According to HSE, Ti₆Cd₂Cu [No. 69] has a computed energy gap of 0.00 eV. At the r²SCAN level, ZnHg₂SeTe₂ [No. 156] shows a crystal density of 7.113 g/cm3, a mean NN distance of 2.665 angstrom, a lattice parameter a of 4.446 angstrom, a cell parameter along the c axis of 10.92 angstrom and an avg. NN distance at the Zn site (4 neighbors) of 2.679 angstrom.